Calculated properties

YbNi2B2C (space group I4/mmm), P substituting for C, 1 in 5
functional: DFT (r2SCAN)
a-axis lattice constant: 3.560 Å
c: 10.38 Å
avg. dopant–NN distance (2 neighbors): 1.948 Å
relative change in volume per atom: 4.013 %

monoclinic In₅N₂As₂Sb (space group Cm), neutral point defect Vac_N (site 1 of 2), 30-atom simulation cell, with respect to the elemental phases
functional: DFT (r2SCAN)
remark: doubtful: it includes the strain energy of another functional's geometry
formation energy E_f: 1.0 eV

trigonal scandium zirconium nitride Sc₂Zr₃N₄ (space group P3̄m1), point defect Ti_Sc, on 1 of 8 sublattice sites
functional: hybrid DFT (HSE06)
remark: doubtful
substitution energy E_sub: 0.9 eV

orthorhombic intermetallic LaYIrGa (space group Amm2), (0 1 0) facet, thickness t = 10.4 Å
functional: BEEF-vdW
remark: doubtful: it includes the strain energy of another functional's geometry
E_surf: 1.0 J m⁻²

intermetallic La₂Sc, (110) surface slab, ≈10 Å thick, La → Ce substitution at the outermost La sites
functional: PBEsol+SOC
DOS within ~0.2 eV of EF: 3.491 states/eV per atom
largest local spin magnetic moment μ_spin: 0.674 μ_B
largest orbital moment magnitude on any atom: 0.428 μ_B

Mg6Ir2Rh, (0001) film, about 8 Å thick (on the ordered crystal's own axes), with In for the outermost Mg
functional: DFT (PBEsol)
mean nearest-neighbour distance: 2.627 Å
height difference Δz between the highest and lowest atoms: 6.874 Å
minimum distance d_min from a substitution site to any atom in the rest of the slab: 2.742 Å

cubic titanium ruthenium germanide TiRu₂Ge (space group Fm3̄m), (1 1 0) facet, thickness t = 6.4 Å
functional: DFT (PBEsol)
WF: 4.5 eV

RuNiSi (space group Pnma), (001) surface, 10.4 Å film
functional: r2SCAN+rVV10
DOS within ~0.2 eV of EF: 0.882 states/eV per atom

monoclinic intermetallic Ca₂Pd₆Ga (space group C2/m)
functional: PET-MAD-S 1.6 (machine-learned potential)
ΔHf: -0.7 eV/atom

hexagonal-diamond Ge (space group P6₃/mmc), point defect Be_Ge, doped with 6.25% beryllium
functional: DFT (PBEsol)
589 nm reflectivity: 42.93 %
refractive index at 589 nm: 4.441
k at 589 nm: 1.234
refractive index at 193 nm: 0.840
k at 193 nm: 2.485

tetragonal Cu₃AsS₄ (space group I4̄2m), point defect Rh_As, on 1 of 4 sublattice sites
functional: hybrid DFT (HSE06)
remark: doubtful: it includes the strain energy of another functional's geometry
substitution energy E_sub: 0.3 eV

monoclinic NaSO₂ (space group P2/c), (0 0 1) facet, thickness t = 5.8 Å
functional: hybrid DFT (HSE06)
E_vac − E_VBM: 5.1 eV

In3Al2As4Sb (space group Imm2)
functional: DFT (PBEsol)
volume: 27 Å^3/atom

orthorhombic ordered Zr₀.₅Ti₀.₅TaN₂ (space group Pmm2), point defect Hf_Ti, on 1 of 4 sublattice sites
functional: DFT (r2SCAN)
DOS within ~0.4 eV of EF: 0.344 states/eV per atom

tetragonal intermetallic Pd₂Zn₅ (space group P4/mbm)
functional: MACE-MPA-0 (machine-learned potential)
ΔHf: -0.3 eV/atom

cubic intermetallic LiScAuAl (space group F4̄3m), (1 1 0) facet, thickness t = 9.0 Å
functional: DFT (r2SCAN)
E_surf: 1.3 J m⁻²